DFT results

[DFT-r2SCAN] GaCuPdTi (space group #216): average volume per atom = 14.2 Å³ per atom